Calculated properties

Compound  Symmetry  Theory  Remark  Result
Pb3ZnSTe3  No. 160  DFT-PBEsol  -  cell volume per atom 28.5 Å³ per atom
SrAgSn  P63/mmc  DFT-PBEsol  doubtful  average DOS within approximately ±0.2 eV of the Fermi level 0.709 states/eV per atom
YTiBr2Cl4  P1  r2SCAN+D3(BJ)-ATM  -  heat of formation -2.20 eV/atom
pyrite-type MgSe2  -  DFT-HSE06  doubtful: it includes the strain energy of another functional's geometry  heat of formation -0.96 eV/atom